Calculated properties

Q: What does EAM (force field) give for Fe2Co3Ni3 (P-4m2)?
A: The lowest ω_opt(Γ) (< 0 if imaginary) is 146.7 cm⁻¹.